Computed values

formula	space group	system	functional	remark	result
La2PtO2	I4/mmm	-	TASK	-	hole conductivity effective mass (directional harmonic mean) 0.409 mₑ
SnCl3Br	Pmn21, no. 31	-	rVV10	-	lowest zone-center optical phonon frequency (negative if imaginary) 25.56 cm^-1
Na3MoO3F3	R3, no. 146	-4.5% biaxial strain in the (0001) plane	hybrid DFT (HSE06)	-	computed E_gap 5.62 eV
Fe9SnSi2	Immm, no. 71	-	DFT-PBEsol	-	incompressibility 219 GPa
Ba2Au3Si	Pmm2, no. 25	-	DFT-PBEsol	-	ρ(300 K) 59.0 micro-ohm cm
Ta2W2Mo	I4mm, no. 107	+1% uniaxial strain along [100]	PBEsol+DMFT	-	computed E_gap 0.00 eV
Ta2W2Cu	I4/mmm, no. 139	-	DFT-PBEsol	-	lowest zone-center optical phonon frequency (negative if imaginary) 101.0 cm^-1
Sn2Sc2Te5	P-3m1, no. 164	-	rVV10	-	atomic volume 32.2 Å3/atom
Na2ZnSnSeS3	Cm	-	DFT-PBEsol	doubtful	total (electronic + ionic) dielectric constant 7.8
TaMoN2	Pmn21, no. 31	-	PET-MAD-S 1.6 (machine-learned potential)	-	atomic volume 12.4 Å3/atom
Ca4TeSI2	P2/m, no. 10	on the lattice of Ba4TeSI2	DFT (LDA)	-	N(E) within ~0.2 eV of EF 0.654 states/eV per atom
Sn2Pt2S7Te	Cm, no. 8	-	DFT-PBEsol	-	computed E_gap 0.40 eV
CsTlK2I4	P2/m, no. 10	-	HISS	-	computed E_gap 4.48 eV
CrSbF6	R-3, no. 148	-	hybrid DFT (HSE06)	-	computed E_gap 4.35 eV
In3Al2P3Sb2	R3m, no. 160	+0.75% shear strain between [11-20] and [0001]	DFT (r2SCAN)	-	lowest zone-center optical phonon frequency (negative if imaginary) 30.58 cm^-1
Cd2Y6Ga3Si	I4mm, no. 107	-	DFT (r2SCAN)	-	ΔEf -0.56 eV atom⁻¹